Calculated properties

Formula  Case  Functional  Remark  Result
amorphous In-Ga oxide (In:Ga = 1:1)  O atom (bonded to 1 In and 2 Ga; 3.69 Å from the defect) at interstitial H (charge +1; as a hydroxyl; nearest metals Ga at 2.3 Å, Ga at 2.4 Å, Ga at 2.7 Å, Ga at 2.8 Å and In at 2.9 Å)  r2SCAN meta-GGA  such values missed their lab check; a learned potential made the glass  quadrupole coupling C_Q of ¹⁷O 5.39 MHz; field-gradient asymmetry η 0.36
amorphous oxide with a metal composition of In:Ga:Zn = 1:4:1  O atom (bonded to 1 In and 2 Ga; 3.68 Å from the defect) at interstitial H (charge -1; as a hydroxyl; nearest metals Ga at 2.2 Å, Ga at 2.7 Å, Ga at 2.7 Å, Ga at 2.8 Å and In at 3.0 Å)  HSE06 on r²SCAN geometries  such values missed their lab check; a learned potential made the glass; metals trap two of the electrons, and in HSE06 such forms are almost never as stable as charge +1; includes a lasting rearrangement of the glass  quadrupole coupling C_Q of ¹⁷O 5.45 MHz
a-Ga-Zn-O (cation ratio Ga:Zn = 5:1)  O atom (bonded to 2 Ga and 1 Zn; 3.23 Å from the defect) at an O vacancy holding two H (charge +2; as one H on metal and a hydroxyl; the missing O was bonded to 3 Ga; nearest metals Ga at 1.8 Å, Ga at 2.0 Å, Ga at 2.2 Å, Ga at 3.1 Å and Zn at 3.6 Å)  HSE06 on r²SCAN geometries  such values missed their lab check; a learned potential made the glass  quadrupole coupling C_Q of ¹⁷O 4.57 MHz
a-In-Zn-O (cation ratio In:Zn = 1:1)  O atom (bonded to 3 In and 1 Zn; 3.23 Å from the defect) at an O vacancy with one H 4.2 Å away (charge +1; as H on metal; the missing O was bonded to 3 In and 1 Zn; the metals nearest to the vacant site are In at 2.0 Å, In at 2.3 Å, In at 2.5 Å, Zn at 2.6 Å and Zn at 2.6 Å)  r2SCAN meta-GGA  such values missed their lab check; a learned potential made the glass  quadrupole coupling C_Q of ¹⁷O 2.19 MHz; field-gradient asymmetry η 0.86